Calculated properties

## In<sub>2</sub>GaAlN<sub>4</sub> [P3m1], P3m1 order with 30% unlike pairs
MACE-MPA-0+D3(BJ) (machine-learned potential) results
atomic volume: 13 Å3/atom